DFT results

| formula | symmetry | theory | theoretical smallest direct gap [eV] |
|---|---|---|---|
| Sr4OSe3 | P4/mmm | r²SCAN | 2.153 |
| Sr6SnS8 | Fm-3m, #225 | GGA-PBEsol | 1.117 |